First-principles data

Task: estimate the DFT (LDA) result for a (001)-oriented TaAuAl surface in P4/nmm (slab thickness = 8.7 Å) (remark: doubtful).
Answer: work function 4.88 eV

Task: estimate the r²SCAN+D3(BJ) result for a freestanding sheet of ScTaS₄ in P2/m (2-layer slab).
Answer: cleaving energy 0.39 J m-2

Q: What does DFT (r2SCAN) give for Br-site Cl (Cl_Br) in Rb₂PtBr₂I₄ in I4/mmm (1-in-8 replacement)?
A: The a is 7.933 angstrom, the cell length c is 10.91 angstrom, the avg. dopant–NN distance is 2.362 angstrom and the ΔV_atom/V_atom is -0.400 %.

Q: What does DFT (PBEsol) give for a (110)-oriented Zr₅Fe₄Co surface in P4/mmm (slab thickness = 8.8 Å) (remark: doubtful)?
A: The spin polarisation of the electronic states near the Fermi level is -31.01 %.

Q: What does r²SCAN+D3(BJ)-ATM give for h-yttrium indium oxide?
A: The E_form is -2.90 eV/atom.

Q: What does r²SCAN+rVV10 give for a neutral Se vacancy (site 6 of 7) in Ti2Pt2Se7Te in Pm (24-atom cell)?
A: The mean density of states in a window of roughly ±0.4 eV centred on EF is 0.392 states/eV per atom.

Q: What does DFT (r2SCAN) give for BaSrZr₂As₄O₁₆ in C2/m?
A: The E_form is -2.41 eV/atom.

Q: What does rev-vdW-DF2 give for ZrSe2 in P-6m2?
A: The calculated band gap Eg is 0.00 eV.
Experimentally, ZrSe2 (P-3m1) has a band gap of 1.2 eV.

Task: estimate the hybrid DFT (HSE06) result for As-site Se (Se_As) (site 2 of 5) in InAl₅As₅Sb in Pm (1-in-20 replacement).
Answer: calculated widest gap in the density of states around EF 1.415 eV and calculated highest occupied to lowest unoccupied eigenvalue gap 0.000 eV

Q: What does OFR2 give for Cs4Ta3BiO12 in Im-3m (remark: doubtful: it includes the strain energy of another functional's geometry)?
A: The E_form is -2.16 eV/atom.

Q: What does DFT (r2SCAN) give for Sn-site Ga (Ga_Sn) in MgAg₂SnSe₄ in I-4 (1-in-4 replacement)?
A: The substitutional energy is 0.07 eV.

Task: estimate the mBEEF result for Ca₆CoNiMn₂O₁₂ in R32 (remark: not the ground state; doubtful: it includes the strain energy of another functional's geometry).
Answer: ΔE_mix vs. R-3c Ca₃CoMnO₆ and R-3c Ca₃NiMnO₆ 0.867 meV atom⁻¹

Task: estimate the DFT (LDA) result for a (110) film of PdCuZnAl (about 11 Å thick, with Sn for the outermost Al).
Answer: calculated band gap Eg 0.00 eV

Task: estimate the hybrid DFT (HSE06) result for a (100)-oriented baddeleyite-type TaNO surface (slab thickness = 4.9 Å).
Answer: mean nearest-neighbour (NN) spacing 1.948 angstrom, film thickness (nucleus to nucleus) 4.120 angstrom and smallest interatomic separation 1.886 angstrom

Task: estimate the hybrid DFT (HSE06) result for a (110)-oriented Ba₂CaSeO₆ surface in Fm-3m (slab thickness = 11.5 Å).
Answer: E_surf 1.22 J m-2

Task: estimate the r²SCAN+SOC result for a neutral Cu-site vacancy (V_Cu) (next to 1 Au, 1 Cu and 6 Sn) in CoAu₂Cu₃Sn₆ in P3m1 (36 atoms/cell).
Answer: mean density of states in a window of roughly ±0.4 eV centred on EF 0.429 states/eV per atom

Task: estimate the DFT (r2SCAN) result for a (100)-oriented BaVN₃ surface in Cmcm (slab thickness = 6.4 Å) (remark: doubtful: it includes the strain energy of another functional's geometry).
Answer: E_surf 1.37 J m-2

Task: estimate the SevenNet-l3i5 (machine-learned potential) result for Nb₂V₂CN₃ in P3m1.
Answer: K0 315 GPa

Q: What does hybrid DFT (HSE06) give for Sb-site As (As_Sb) (site 2 of 5) in BeSb₂ in C2/c (1-in-32 replacement)?
A: The calculated widest gap in the density of states around EF is 0.685 eV and the calculated highest occupied to lowest unoccupied eigenvalue gap is 0.685 eV.

Q: What does hybrid DFT (HSE06) give for MgLaRh₄ in F-43m?
A: The mean density of states in a window of roughly ±0.4 eV centred on EF is 0.666 states/eV per atom.

Task: estimate the hybrid DFT (HSE06) result for a (001)-oriented Ni₄Al surface in Imma (slab thickness = 11.9 Å).
Answer: calculated band gap Eg 0.00 eV

Task: estimate the HSE12 result for neutral N in an interstitial position (Nᵢ) in Mg₁₄MnGa in P-6m2 (48 atoms/cell).
Answer: largest local magnetic moment (spin contribution) 4.681 μB

Q: What does DFT (r2SCAN) give for a (010)-oriented SnGeSi surface in Imma (d_slab = 4.2 Å, hydrogen termination)?
A: The slab thickness between the outermost non-H nuclei is 2.236 angstrom and the smallest separation between two non-hydrogen atoms is 2.433 angstrom.

Task: estimate the PBEsol0 result for a neutral Sr-site vacancy (V_Sr) (site 2 of 2) in Sr₃MnN₃ in Cmcm (28 atoms/cell).
Answer: calculated widest gap in the density of states around EF 0.743 eV, calculated highest occupied to lowest unoccupied eigenvalue gap 0.743 eV, total spin magnetic moment of the cell 0.000 μB and largest local magnetic moment (spin contribution) 1.823 μB

Task: estimate the DFT (r2SCAN) result for a neutral Mn-site vacancy (V_Mn) in ZrMnPt₂ in P4/mmm (32-atom supercell, elemental reference states).
Answer: E_form 1.09 eV

Q: What does DFT (PBEsol) give for a (100)-oriented K₃H₂F surface in Immm (slab thickness = 9.7 Å)?
A: The conduction band minimum below the vacuum level is 0.75 eV.

Q: What does DFT (PBEsol) give for a (110)-oriented Mg₄Sc₃Ag surface in P4/mmm (slab thickness = 9.8 Å)?
A: The E_surf is 1.10 J m-2.

Q: What does DFT (LDA) give for a (100)-oriented YAsO surface in Imm2 (slab thickness = 7.8 Å)?
A: The work function is 3.37 eV.

Task: estimate the hybrid DFT (HSE06) result for Ge-site As (As_Ge) (next to 2 Ge and 2 Sn) in SnGe in Cm (1-in-18 replacement).
Answer: mean density of states in a window of roughly ±0.4 eV centred on EF 0.102 states/eV per atom

Task: estimate the DFT (PBEsol) result for V substituting for Nb in Ti2NbZn in P4/mmm (1 in 8).
Answer: mean density of states in a window of roughly ±0.4 eV centred on EF 1.040 states/eV per atom

Task: estimate the r²SCAN+SOC result for the (100) surface of CaCu2As2 in P4/nmm (4.1 Å film).
Answer: mean density of states in a window of roughly ±0.2 eV centred on EF 0.466 states/eV per atom

Q: What does MACE-MPA-0 (machine-learned potential) give for the (11-20) surface of AcScTeO6 in P312 (8.0 Å film)?
A: The E_surf is 1.13 J m-2.